DFT results

r²SCAN+rVV10 run on C13H11NO3S (P-1) finished: calculated energy band gap = 3.8 eV
HSE06 run on Ag₂Zr(PO₄)₂ (P3̄) finished: calculated energy band gap = 4.8 eV
r2SCAN run on Cd2MnS3 (Cm) finished: calculated energy band gap = 1.9 eV
HSE06 run on V3BO6 (Pnma) finished: calculated energy band gap = 2.1 eV